Calculated properties

cubic Al₈Co₂Fe₃ [I-43m, #217] by DFT (r2SCAN) => bulk elastic modulus 140 GPa
rutile MgF₂ [P4₂/mnm, #136] by DFT (r2SCAN) => bulk elastic modulus 105 GPa; vs experiment: bulk modulus 102 GPa (298 K)
orthorhombic AlIn₄Fe₆MnO₁₈ [Pnnm, #58] by r2SCAN+U+rVV10 => bulk elastic modulus 193 GPa
cubic CsH [Pm-3m, #221] by r2SCAN+rVV10 => bulk elastic modulus 16 GPa; vs experiment: bulk modulus 14.2 GPa (8-coordinate, high-pressure phase)
cubic ordered In₀.₂₅Al₀.₇₅P [P-43m, #215] by DFT (r2SCAN) => bulk elastic modulus 84 GPa
Ba3B17O4 [Pmn21] by DFT (r2SCAN) => bulk elastic modulus 149 GPa
triclinic TiAl₃O₅N [P1, #1] by DFT (r2SCAN) => bulk elastic modulus 243 GPa
Ba4As2Te [Cc] by r2SCAN+rVV10 => bulk elastic modulus 33 GPa
triclinic FeLiP₂O₇ [P-1, #2] by DFT (r2SCAN) => bulk elastic modulus 74 GPa
monoclinic BNO₄ [P2₁/c, #14] by r2SCAN+rVV10 => bulk elastic modulus 15 GPa
monoclinic FeMnCu₂Y₄O₁₀ [Pm, #6] by r2SCAN+U => bulk elastic modulus 142 GPa
tetragonal RuCaO₄ [I4₁/amd, #141] by DFT (r2SCAN) => bulk elastic modulus 77 GPa